First-principles data

transition-state theory on HSE06-D3(BJ)//r2SCAN+rVV10 predicts that the reaction O-H* + Hf(MeCp)2Me(OMe) → O-Hf(MeCp)2(OMe)* + CH4 (Hf(MeCp)2Me(OMe) = methoxo(methyl)bis(methylcyclopentadienyl)hafnium) at a full inhibitor layer of bis(dimethylamino)dimethylsilane (bound by SiMe2(NMe2)2 + H* → SiC4H12N* + C2H7N; 2.1 per nm²), less one molecule per cell, on amorphous SiO2 with 4.1 OH per nm² (1.45 nm² cell, gas at 10 Pa) (remark: not checked against measurements; one patch of a glass that a learned potential made; the reference layer relaxed to a lower form; the slab has a lower form; with estimated vibrations) has a log10 of the rate constant of the reaction from the adsorbed state in s⁻¹ (250 °C) of 0.7.